At the r2SCAN+rVV10, against HSE06's band edges level, interstitial H in LiAgZnSnTe4 (I-4) shows a donor ionization energy of 0.45 eV, an E_A − E_V of 1.00 eV, a distance of the deepest charge transition level from the closer band edge of 0.45 eV and a formation energy of H_i⁺ at the VBM of 0.94 eV.

At the r2SCAN, against HSE06's band edges level, interstitial chlorine in monoclinic Bi2GeTeO8 (P2/c) shows a donor ionization energy of 1.35 eV, an E_A − E_V of 2.81 eV and a distance of the deepest charge transition level from the closer band edge of 1.35 eV.

According to r2SCAN+rVV10, against HSE06's band edges, interstitial H in WMoS4 (P-6m2) has a donor ionization energy of 0.50 eV, a distance of the deepest charge transition level from the closer band edge of 0.50 eV and a formation energy of H_i⁺ at the VBM of 1.38 eV.

At the r2SCAN+rVV10, against HSE06's band edges level, N on O's site in ZrOSe (P213) shows a donor ionization energy of 2.51 eV, an acceptor transition level of the dopant relative to the valence-band maximum of 0.42 eV and a distance of the deepest charge transition level from the closer band edge of 0.42 eV.

At the r2SCAN+rVV10, against HSE06's band edges level, interstitial hydrogen in tetragonal GaBeHgCuTe4 (I-4) shows a donor ionization energy of 0.95 eV, an E_A − E_V of 0.72 eV, a distance of the deepest charge transition level from the closer band edge of 0.72 eV and a formation energy of H_i⁺ at the VBM of 1.30 eV.

At the r2SCAN, against HSE06's band edges level, interstitial hydrogen in orthorhombic CuI (copper(I) iodide) (Pnma) shows a donor ionization energy of 2.05 eV, an E_A − E_V of 1.20 eV, a distance of the deepest charge transition level from the closer band edge of 1.20 eV and a formation energy of H_i⁺ at the VBM of 1.29 eV.

At the r2SCAN, against HSE06's band edges level, interstitial hydrogen in calcite (calcium carbonate) shows a donor ionization energy of 3.75 eV, an E_A − E_V of 3.38 eV, a distance of the deepest charge transition level from the closer band edge of 3.38 eV and a defect formation energy of the +1 hydrogen interstitial at the valence band edge with respect to gaseous H2 of -1.46 eV.

According to r2SCAN, against HSE06's band edges, interstitial hydrogen in tetragonal SnZn2GeAs4 (I-4) has a donor ionization energy of 0.09 eV, a distance of the deepest charge transition level from the closer band edge of 0.09 eV, an E_A − E_V of 0.78 eV and a formation energy of H_i⁺ at the VBM of 1.18 eV.

According to r2SCAN, against HSE06's band edges, Mn on Zn's site in Zn4Ta2O9 (P-3c1) has a donor ionization energy of 2.43 eV and a distance of the deepest charge transition level from the closer band edge of 2.33 eV.

According to r2SCAN, against HSE06's band edges, interstitial F in orthorhombic BeSiN2 (Pna21) has a donor ionization energy of 4.62 eV, an E_A − E_V of 2.40 eV and a distance of the deepest charge transition level from the closer band edge of 2.40 eV.

According to r2SCAN, against HSE06's band edges, interstitial fluorine in trigonal WSc2O6 (P321) has a donor ionization energy of 2.47 eV, an E_A − E_V of 2.06 eV and a distance of the deepest charge transition level from the closer band edge of 2.06 eV.

According to r2SCAN, against HSE06's band edges, interstitial sodium in tetragonal HfSiO4 (hafnium silicate) (I41/amd) has a donor ionization energy of 0.92 eV and a distance of the deepest charge transition level from the closer band edge of 0.92 eV.

At the r2SCAN, against HSE06's band edges level, interstitial H in wurtzite GaAs (P63mc) shows a donor ionization energy of 0.68 eV, an E_A − E_V of 0.66 eV, a distance of the deepest charge transition level from the closer band edge of 0.66 eV and a formation energy of H_i⁺ at the VBM of 1.60 eV.

At the r2SCAN+rVV10, against HSE06's band edges level, interstitial hydrogen in orthorhombic PdK2Te2 (Immm) shows a donor ionization energy of 0.39 eV, an E_A − E_V of 0.51 eV, a distance of the deepest charge transition level from the closer band edge of 0.39 eV and a formation energy of H_i⁺ at the VBM of 1.28 eV.

At the a hydrogen-like model (on r2SCAN's band mass) level, interstitial hydrogen in trigonal Zn2MgN2 (P-3m1) (remark: a hydrogen-like estimate) shows a donor ionization energy of 0.00 eV and a distance of the deepest charge transition level from the closer band edge of 0.00 eV.

At the r2SCAN, against HSE06's band edges level, interstitial hydrogen in hexagonal CaPo (calcium polonide) (P63/mmc) shows a donor ionization energy of 1.37 eV, a distance of the deepest charge transition level from the closer band edge of 0.85 eV, an E_A − E_V of 0.85 eV and a formation energy of H_i⁺ at the VBM of 1.36 eV.